First-principles data

formula & functional & remark & calculated bandgap with tail states included [eV] \\
\hline
amorphous InLaO_x with In/La = 5/1 (atomic ratio) & DD-RSH-CAM (Thomas-Fermi range) & a learned potential made the glass; not checked against measurements; this method's gaps are too wide, to judge by measurements on In-Ga-Zn oxides; larger cells give narrower gaps & 3.81 \\